DFT results

1. La₂Pa₂O₇ (space group #227): r2SCAN shifted to the HSE06 gap coefficient of direct absorption for 589 nm light 5.5 per μm, η_max of an ideal 0.5 μm thick solar cell (direct transitions only) 29.7 %
2. SrNbH5 (space group Pnnm): r2SCAN shifted to the HSE06 gap coefficient of direct absorption for 589 nm light 23 per μm, η_max of an ideal 0.5 μm thick solar cell (direct transitions only) 6.0 %
3. Sr₆Si₂NBr (space group #225): r2SCAN+rVV10 shifted to the HSE06 gap coefficient of direct absorption for 589 nm light 40 per μm, η_max of an ideal 0.5 μm thick solar cell (direct transitions only) 13.4 %
4. Ba₂MnUO₆ (space group #225): r2SCAN+U shifted to the HSE06 gap coefficient of direct absorption for 589 nm light 0.00 per μm, η_max of an ideal 0.5 μm thick solar cell (direct transitions only) 1.9 %
5. Ba₂LaOsO₆ (space group #225): r2SCAN shifted to the HSE06 gap coefficient of direct absorption for 589 nm light 0.00 per μm, η_max of an ideal 0.5 μm thick solar cell (direct transitions only) 5.0 %
6. Ga4As3P (space group P-43m): r2SCAN shifted to the HSE06 gap coefficient of direct absorption for 589 nm light 2.8 per μm, η_max of an ideal 0.5 μm thick solar cell (direct transitions only) 26.6 %
7. CdO (space group Fm-3m): r2SCAN shifted to the HSE06 gap coefficient of direct absorption for 589 nm light 0.00 per μm, η_max of an ideal 0.5 μm thick solar cell (direct transitions only) 4.8 %
8. quadruple perovskite YCu₃Co₄O₁₂: r2SCAN+U shifted to the HSE06 gap coefficient of direct absorption for 589 nm light 0.00 per μm, η_max of an ideal 0.5 μm thick solar cell (direct transitions only) 17.2 %